First-principles data

DFT-PBE predicts that a sheet of InTe has a mean in-plane Young's modulus of the sheet of 38.33 N/m.

HSE06@PBE predicts that CsTlSn₂Cl₆ in P4/mmm has a computed band gap of 1.05 eV.

DFT-r2SCAN gives CoNiCuAl₃ in Cmcm (at 3 GPa) a lattice constant a of 4.109 Å, a lattice constant b of 8.401 Å, a lattice constant c of 8.311 Å, a density of 6.068 g/cm³, a mean distance to the nearest neighbour of 2.421 Å and a shortest distance from Co to its first shell of neighbours of 2.400 Å.

DFT-HSE06 predicts that Zr4N4SO in Cm has a computed smallest direct gap of 3.101 eV.

DFT-r2SCAN gives ordered Mg₀.₂₅Cd₀.₂₅Zn₀.₅S in P3m1 (P3m1 order with 20% unlike pairs) a lattice constant a of 3.933 Å, a lattice constant c of 12.97 Å, a density of 3.781 g/cm³ and a mean distance to the nearest neighbour of 2.385 Å.

PBE+D4+SOC gives ordered Cd₀.₅Zn₀.₅S in P4̄m2 a lowest optical phonon at the zone centre (negative if imaginary) of 65.50 cm⁻¹.

DFT-r2SCAN gives fluorite-type SnO₂ a bulk modulus of 227 GPa. Experimentally, SnO2 (P42/mnm) has a bulk modulus of 212.3 GPa (adiabatic).

DFT-PBE predicts that AgReS₄ in Fd3̄m has a formation energy of -0.02 eV per atom.